| compound | space group | system | theory | core-level binding energy referenced to the VBM [eV] | chemical shift of the core level [eV] | core-level shift excluding final-state screening [eV] | final-state screening contribution to the chemical shift [eV] |
|---|---|---|---|---|---|---|---|
| chalcopyrite BeGeAs2 | - | Ge 3d core-level photoemission, reference: germanium, in space group 227 | r²SCAN | 29.77 | 0.41 | 0.29 | 0.11 |
| CaV4O9 | P4/n | O 1s core level, reference: IrO2, in space group 136 | r²SCAN | 530.22 | 0.22 | -1.09 | 1.32 |